DFT results

Calculations on the etch step (*Ge)2(*GeI)GeI + Br(g) → (*Ge)2GeIBr + *GeI• (Br• breaking the Ge-Ge dimer bond) on Ge(100)(2×1)-I, one I atop each dimer atom (surface area of 1.28 nm² per cell) with rev-vdW-DF2//r²SCAN+rVV10 (remark: not checked against measurements; a ligand bridges two atoms, which the equation doesn't show; its electronic state is in doubt; without the halogen atom's spin-orbit coupling) yield a reaction energy (from the separated reactants to the product) of -0.88 eV.
Calculations on the reaction Ru(hfac)2(CO)2* + O* → Ru(hfac)2(CO)* + CO2* on Ru(0001) (hfac: hexafluoroacetylacetonate) with RPBE//rev-vdW-DF2 (remark: this method puts whole depositions too far uphill) yield a reaction energy (each species adsorbed separately) of 0.13 eV.
Calculations on the reaction Al(CH3CH(CH2)CH3)2(Cp)* → Al(CH3CH(CH2)CH3)(Cp)* + CH3CH(CH2)CH3* on Al/Cu-terminated θ-CuAl2(101) with rev-vdW-DF2 (remark: this method puts whole depositions too far uphill) yield a reaction energy (each species adsorbed separately) of -0.12 eV.
Calculations on dissociation of adsorbed Al(CH3)2ClI into adsorbed Al(CH3)ClI and CH3 on the Al-terminated (110) surface of D0₂₃ ZrAl3 with r²SCAN+rVV10//rev-vdW-DF2 (remark: this method puts whole depositions too far uphill) yield a reaction energy (each species adsorbed separately) of -0.44 eV.
Calculations on the reaction HfCpCl3* + SiH3* → HfCpCl2* + SiH3Cl* on Si-terminated HfSi(210) (axes b < c < a) with optB88-vdW//rev-vdW-DF2 (remark: this method puts whole depositions too far uphill) yield a reaction energy (each species adsorbed separately) of 0.14 eV.
Calculations on the decomposition of adsorbed Ru(CH3CH(CH2)CH3)Cl3 to adsorbed RuCl3 and CH3CH(CH2)CH3 species on the Al/Ru-terminated (110) surface of RuAl with RPBE//rev-vdW-DF2 (remark: this method puts whole depositions too far uphill) yield a reaction energy (each species adsorbed separately) of 0.44 eV.
Calculations on the reaction La-O + HCl → La-Cl + H-O of one molecule with one La-O bond in a-LaAlO3 (mean value for 3 representative bonds) with rev-vdW-DF2 on r²SCAN+rVV10 geometries (remark: the same calculation in r2SCAN+rVV10 missed its lab check on reaction energies; a learned potential made the glass; the search is unsure in glasses with a metal; at some sites the attacked bond doesn't fully break; at some sites it includes a lasting rearrangement of the glass) yield a reaction energy (from the free gas and the empty glass, negative if favourable) of 0.02 eV.
With rev-vdW-DF2, we obtain for CH3OH(ads) → CH2OH(ads) + H(ads) on MeCp-covered Ir(111) (1.9 MeCp/nm²) (in-plane cell area 1.61 nm²) (remark: not checked against measurements) a reaction energy (each species adsorbed separately) of -0.12 eV.